Calculated properties

The mean spectrum of 8 random O atoms in low-density amorphous InGaZnO4 (5.24 g/cm³) (pristine structure from quench run 5, 1 eV line broadening, absolute energy scale set by the measured peak of ZnO) was studied in LAK with a full core hole on r2SCAN geometries (remark: not checked against measurements; a learned potential made the glass), where its cross-section at the top of the only O K-edge NEXAFS peak equals 0.92 Mb. An O atom (neighbours In at 2.12 Å (which has 5 O), In at 2.15 Å (5 O), In at 2.21 Å (5 O), In at 2.58 Å (7 O)) in amorphous In-Ga-O with In:Ga = 3:1 (pristine structure from quench run 5, 1 eV line broadening, absolute energy scale set by the measured peak of ZnO) was studied in r2SCAN with half a core hole (remark: not checked against measurements; a learned potential made the glass), where its O K-edge σ_abs at peak 1 of 3 equals 1.10 Mb, its absolute height of the 2nd of 3 peaks in the oxygen K-edge absorption spectrum equals 1.02 Mb and its O K-edge absorption cross section at the 3rd of 3 peaks equals 0.51 Mb. An O atom (neighbours Zn at 1.95 Å (which has 4 O), Zn at 1.96 Å (4 O), Zn at 1.96 Å (4 O), Zn at 2.01 Å (4 O)) in amorphous In-Zn-O with In:Zn = 1:5 (pristine structure from quench run 4, 1 eV line broadening, absolute energy scale set by the measured peak of ZnO) was studied in r2SCAN with a full core hole (remark: not checked against measurements; a learned potential made the glass), where its O K-edge σ_abs at peak 1 of 3 equals 1.15 Mb, its absolute height of the 2nd of 3 peaks in the oxygen K-edge absorption spectrum equals 0.48 Mb and its O K-edge absorption cross section at the 3rd of 3 peaks equals 0.35 Mb. Within r2SCAN with half a core hole, an O atom (neighbours In at 2.07 Å (which has 5 O), In at 2.23 Å (6 O), In at 2.27 Å (6 O), In at 2.39 Å (5 O); 2.26 Å from the defect) at an O vacancy (charge +2; the missing O was bonded to 3 In and 1 Ga; nearest metals In at 2.2 Å, In at 2.3 Å, Ga at 2.4 Å, In at 2.5 Å and In at 3.3 Å) in a-InGaZnO (In:Ga:Zn = 2:1:1) (broadening = 1 eV, energy calibrated to expt. ZnO peak) (remark: not checked against measurements; a learned potential made the glass) is found to have an O K-edge σ_abs at peak 1 of 2 of 1.36 Mb and an absolute height of the 2nd of 2 peaks in the oxygen K-edge absorption spectrum of 0.79 Mb. An O atom (neighbours In at 2.12 Å (which has 6 O), In at 2.15 Å (5 O), In at 2.16 Å (6 O), In at 2.22 Å (6 O)) in amorphous In-Zn oxide (In:Zn = 5:1) (defect-free, quenched sample 1, 1 eV broadening, energy scale calibrated to ZnO's measured peak) was studied in r2SCAN with half a core hole (remark: not checked against measurements; a learned potential made the glass), where its O K-edge σ_abs at peak 1 of 2 equals 1.13 Mb and its absolute height of the 2nd of 2 peaks in the oxygen K-edge absorption spectrum equals 1.15 Mb. Within LAK with a full core hole on r2SCAN geometries, an O atom (neighbours Ga at 1.82 Å (which has 4 O), Ga at 1.95 Å (5 O), Zn at 1.98 Å (4 O)) in amorphous Ga-Zn-O with Ga:Zn = 2:1 (pristine structure from quench run 4, 1 eV line broadening, absolute energy scale set by the measured peak of ZnO) (remark: not checked against measurements; a learned potential made the glass) is found to have an O K-edge σ_abs at peak 1 of 2 of 1.00 Mb and an absolute height of the 2nd of 2 peaks in the oxygen K-edge absorption spectrum of 0.78 Mb. Within LAK with a full core hole on r2SCAN geometries, an O atom (neighbours Ga at 1.98 Å (which has 5 O), Zn at 2.00 Å (4 O), In at 2.10 Å (5 O), Zn at 2.13 Å (5 O)) in a-InGaZnO (In:Ga:Zn = 2:1:2) (pristine structure from quench run 6, 1 eV line broadening, absolute energy scale set by the measured peak of ZnO) (remark: not checked against measurements; a learned potential made the glass) is found to have an O K-edge σ_abs at peak 1 of 3 of 1.07 Mb, an absolute height of the 2nd of 3 peaks in the oxygen K-edge absorption spectrum of 0.62 Mb and an O K-edge absorption cross section at the 3rd of 3 peaks of 0.38 Mb. An O atom (neighbours Ga at 1.85 Å (which has 4 O), Ga at 1.86 Å (4 O), Ga at 2.04 Å (5 O)) in amorphous Ga-Zn-O with Ga:Zn = 5:1 (pristine structure from quench run 7, 1 eV line broadening, absolute energy scale set by the measured peak of ZnO) was studied in r2SCAN with half a core hole (remark: not checked against measurements; a learned potential made the glass), where its O K-edge σ_abs at peak 1 of 3 equals 1.05 Mb, its absolute height of the 2nd of 3 peaks in the oxygen K-edge absorption spectrum equals 1.13 Mb and its O K-edge absorption cross section at the 3rd of 3 peaks equals 0.57 Mb. An O atom (neighbours Ga at 1.84 Å (which has 4 O), Ga at 1.88 Å (5 O), In at 2.18 Å (5 O)) in a-InGaZnO (In:Ga:Zn = 1:2:1) (pristine structure from quench run 5, 1 eV line broadening, absolute energy scale set by the measured peak of ZnO) was studied in LAK with a full core hole on r2SCAN geometries (remark: not checked against measurements; a learned potential made the glass), where its O K-edge σ_abs at peak 1 of 4 equals 0.80 Mb, its absolute height of the 2nd of 4 peaks in the oxygen K-edge absorption spectrum equals 0.86 Mb, its O K-edge absorption cross section at the 3rd of 4 peaks equals 0.92 Mb and its maximum cross-section of the 4th of 4 peaks in the O K-edge absorption spectrum equals 0.41 Mb. Within LAK with a full core hole on r2SCAN geometries, an O atom (neighbours Ga at 1.87 Å (which has 4 O), Ga at 1.89 Å (4 O), Zn at 2.08 Å (4 O), Zn at 2.10 Å (4 O)) in amorphous Ga-Zn oxide (Ga:Zn = 1:2) (defect-free, quenched sample 7, 1 eV broadening, energy scale calibrated to ZnO's measured peak) (remark: not checked against measurements; a learned potential made the glass) is found to have an O K-edge σ_abs at peak 1 of 3 of 1.17 Mb, an absolute height of the 2nd of 3 peaks in the oxygen K-edge absorption spectrum of 1.21 Mb and an O K-edge absorption cross section at the 3rd of 3 peaks of 0.34 Mb. An O atom (neighbours Zn at 1.90 Å (which has 4 O), Zn at 2.02 Å (4 O), Zn at 2.04 Å (4 O), In at 2.07 Å (5 O); 2.38 Å from the defect) at an O vacancy (charge +2; the missing O was bonded to 2 In and 2 Zn; nearest metals Zn at 2.3 Å, Zn at 2.4 Å, In at 2.5 Å, In at 2.6 Å and Zn at 2.9 Å) in amorphous In-Zn-O with In:Zn = 1:3 (broadening = 1 eV, energy calibrated to expt. ZnO peak) was studied in r2SCAN with a full core hole (remark: not checked against measurements; a learned potential made the glass), where its O K-edge σ_abs at peak 1 of 3 equals 0.83 Mb, its absolute height of the 2nd of 3 peaks in the oxygen K-edge absorption spectrum equals 0.74 Mb and its O K-edge absorption cross section at the 3rd of 3 peaks equals 0.92 Mb. Within LAK with a full core hole on r2SCAN geometries, an O atom (neighbours Ga at 1.82 Å (which has 4 O), Ga at 1.94 Å (5 O), Ga at 1.98 Å (6 O); 2.28 Å from the defect) at an O vacancy (charge +2; the missing O was bonded to 3 Ga; nearest metals Ga at 2.1 Å, Ga at 2.1 Å, Ga at 2.2 Å, Ga at 3.1 Å and Ga at 3.1 Å) in amorphous Ga2O3 (broadening = 1 eV, energy calibrated to expt. ZnO peak) (remark: not checked against measurements; a learned potential made the glass) is found to have an O K-edge σ_abs at peak 1 of 4 of 1.03 Mb, an absolute height of the 2nd of 4 peaks in the oxygen K-edge absorption spectrum of 0.82 Mb, an O K-edge absorption cross section at the 3rd of 4 peaks of 0.86 Mb and a maximum cross-section of the 4th of 4 peaks in the O K-edge absorption spectrum of 0.67 Mb.